Calculations on the reaction O-H* + Hf(NMe2)4 → O-Hf(NMe2)3* + HNMe2 (Hf(NMe2)4 = tetrakis(dimethylamido)hafnium) at a full inhibitor layer of tris(dimethylamino)(methyl)silane (bound by SiMe(NMe2)3 + H* → SiC5H15N2* + C2H7N; 1.4 per nm²) on amorphous SiO2 with 4.1 OH per nm² (1.45 nm² cell, gas at 10 Pa) with transition-state theory on ωB97M-V//r2SCAN+rVV10 (remark: not checked against measurements; one patch of a glass that a learned potential made; the slab has a lower form; with estimated vibrations) yield a log10 of the net rate per site in s⁻¹ at 150 °C, for this reaction in the absence of competing ones of -0.5, a log10 of the net rate per site in s⁻¹ at 250 °C, for this reaction in the absence of competing ones of -1.5 and a log10 of the net rate per site in s⁻¹ at 350 °C, for this reaction in the absence of competing ones of -2.1.